Simulation summary

| crystal | functional | energy from the start [eV] |
|---|---|---|
| Si: silicon with 1 As added and 3 Si removed, in charge state −2, structure 3686cf | PBEsol | -0.51 |
| HfO2: monoclinic HfO2 with 1 Al added, and 1 Hf and 2 O removed, in charge state +1, structure 2ce5d0 | PBEsol | 0.11 |